Computed values

DFT-r2SCAN gives IrSnSb (F-43m) a magnetic moment per atom of 0.00 μB per atom.
DFT-r2SCAN predicts that D023 MnPd3 (I4/mmm) has a magnetic moment per atom of 0.00 μB per atom.
HSE06+D3 gives Cd2GeS4 (I-4, no. 82) a magnetic moment per atom of 0.00 μB per atom.
DFT-r2SCAN predicts that Co5Pt4 (I4/mmm, no. 139) has a magnetic moment per atom of 1.28 μB per atom.
r²SCAN+rVV10 predicts that K2Na6ThTe6 (R-3, no. 148) has a magnetic moment per atom of 0.00 μB per atom.
r²SCAN+rVV10 predicts that Cs2HgSiTe4 (C2, no. 5) has a magnetic moment per atom of 0.00 μB per atom.
r²SCAN+rVV10 predicts that AgBi2Te4 (P-3m1, no. 164) has a magnetic moment per atom of 0.00 μB per atom.
DFT (LDA) predicts that platinum (Pt) (P63/mmc, no. 194) has a magnetic moment per atom of 0.00 μB per atom.
DFT-r2SCAN gives SrSc5As5S (P4/mmm, no. 123) a magnetic moment per atom of 0.00 μB per atom.
DFT-PBEsol gives Li2IrGe (F-43m) a magnetic moment per atom of 0.00 μB per atom.
r²SCAN+rVV10 gives NaGe30MoTe32 (R3m) (remark: the magnetic order is undecided) a magnetic moment per atom of 0.05 μB per atom.
DFT-r2SCAN predicts that MgBe2(PO4)2 (P-3c1, no. 165) has a magnetic moment per atom of 0.00 μB per atom.
r²SCAN+rVV10 predicts that In5Te (P-3m1, no. 164) has a magnetic moment per atom of 0.00 μB per atom.
r²SCAN+rVV10 gives BaZrN2 (P4/nmm, no. 129) a magnetic moment per atom of 0.00 μB per atom.
DFT-HSE06 gives LiMn11Ge11O32(SO4) (P1, no. 1) (remark: the magnetic order is undecided) a magnetic moment per atom of 0.40 μB per atom.
DFT-r2SCAN predicts that LaZr4SbN2 (Cmcm, no. 63) has a magnetic moment per atom of 0.00 μB per atom.
DFT-r2SCAN predicts that LaNi8P2 (C2/m) has a magnetic moment per atom of 0.00 μB per atom.
DFT-r2SCAN predicts that Ag4Ru4O13 (P2/c, no. 13) (remark: the magnetic order is undecided) has a magnetic moment per atom of 0.00 μB per atom.
r²SCAN+rVV10 predicts that Ge11Se20F4 (P-4, no. 81) has a magnetic moment per atom of 0.00 μB per atom.
rev-vdW-DF2 predicts that TiNbAu (P4/nmm, no. 129) has a magnetic moment per atom of 0.00 μB per atom.
r²SCAN+rVV10 gives Sr3TaF11 (Fmmm) a magnetic moment per atom of 0.00 μB per atom.
PBE0 predicts that Cs3YI6 (P21/c, no. 14) has a magnetic moment per atom of 0.00 μB per atom.
DFT-r2SCAN gives Zr2N2Po (I4/mmm) a magnetic moment per atom of 0.00 μB per atom.
DFT-HSE06 predicts that ordered Mg1.5Hg0.5SCl2 (C2/m, no. 12) has a magnetic moment per atom of 0.00 μB per atom.